Computed values

PBEsol+D3(BJ) predicts that a Pb-on-Na substitution in RbNaS (space group P4/nmm) (substitution level 1/8) has a net spin moment of the cell of 0.926 μB and a largest spin moment on one atom of 0.164 μB.
HSE06 hybrid DFT gives IrNi5Zn4 (space group P4/mmm) a density of states within about 0.2 eV of the Fermi level of 0.425 states/eV per atom.
DFT (PBEsol) gives the (010) surface of Ba3Al2Ge4 (space group C2/m) (4.3 Å film) a mean distance to the nearest neighbour of 2.785 Å, a distance between the film's outermost nuclei of 3.178 Å and a shortest distance between two atoms of 2.527 Å.
DFT-LDA predicts that a neutral vacancy on the Zn sublattice (site 2 of 2) in Ca4Zn3In (space group I4/mmm) (cell size N_atoms = 32) has a density of states within about 0.4 eV of the Fermi level of 0.687 states/eV per atom.
PET-OMAD-S (machine-learned potential) predicts that Ti3Bi (space group I4/mcm) has a bulk modulus of 95 GPa.
HSE06 hybrid DFT predicts that a Se-on-S substitution (site 2 of 6) in MgCd5S6 (space group P3m1) (substitution level 1/18) has a computed widest gap near the Fermi level of 2.277 eV and a computed gap between filled and empty levels of 2.277 eV.
HSE06 hybrid DFT predicts that a Bi-on-Sb substitution (next to 3 Hf and 2 Mo) in HfMoSb4 (space group Cm) (substitution level 1/32) has a computed gap between filled and empty levels of 0.055 eV.
MACE-MPA-0 (machine-learned potential) predicts that Ta4Nb4HfTiC10 (space group P2/m) has an energy of formation of -0.68 eV/atom.
r2SCAN meta-GGA predicts that Ca3Ir4Sn4 (space group I-43m) has a computed band gap of 0.00 eV.
optB86b-vdW gives a Pt-on-Ti substitution in L12 TiRh3 (substitution level 1/8) a density of states within about 0.4 eV of the Fermi level of 0.914 states/eV per atom.
N12 predicts that a Co3PtNi2(100) slab (space group C2/m) (film thickness 11.4 Å) has a density of states within about 0.2 eV of the Fermi level of 1.264 states/eV per atom, a spin polarisation near the Fermi level of -74.84 % and a largest spin moment on one atom of 1.789 μB.
r2SCAN meta-GGA gives a Pd2Ag2Al(110) slab (space group I4/mmm) (film thickness 6.1 Å) a surface energy of 1.28 J/m2.
WC predicts that a Bi-on-Ti substitution in Ti2GeN (space group P63/mmc) (dopant: Bi, 25%) has a density of states within about 0.4 eV of the Fermi level of 0.501 states/eV per atom.
DFT-LDA gives Zr5Ga3 (space group I4/mcm) (remark: doubtful: it includes the strain energy of another functional's geometry) an energy of formation of -0.56 eV/atom.
vdW-DF3-opt1 predicts that Cu3Al (space group Pmmn) has a density of states within about 0.4 eV of the Fermi level of 0.306 states/eV per atom.
r2SCAN meta-GGA predicts that a Pb-on-Nb substitution (site 1 of 3) in Zr3Nb3C2N4 (space group P4mm) (substitution level 1/12) has a density of states within about 0.4 eV of the Fermi level of 0.328 states/eV per atom.